DFT results

Task: estimate the DD-r²SCAN result for As replacing Al in α-Al₂O₃ (R3̄c) (spin-polarized, total moment 0 μB at charge state +2 and 1 μB at charge state +1) (remark: one charge is never the lowest (negative U)).
Answer: mass-weighted displacement ΔQ between the charge states (+2/+1) 1.75 amu^½ Å and largest displacement of an atom between the charge states (+2/+1) 0.20 Å

Q: What does HSE06 give for a Ge vacancy defect near the (001) Ge/SiO₂ interface (Ge side of interface 1, 2.0 Å in, site bound to 4 Ge) (remark: one site in one model; not converged with the cell's size; this method missed its lab check)?
A: The mass-weighted displacement ΔQ between the charge states (0/-2) is 13.2 amu^½ Å.